Computed values

formula; space group; case; theory; high-frequency dielectric constant used as input to AMSET
Ga2P4Zn; #4; temperature: 300, bands: hse06, carriers: holes, doping: 19; perturbation theory (r2SCAN); 9.4
ZrSe2S; P21/m; temperature: 300, bands: hse06, carriers: electrons, doping: 19; perturbation theory (r2SCAN); 9.1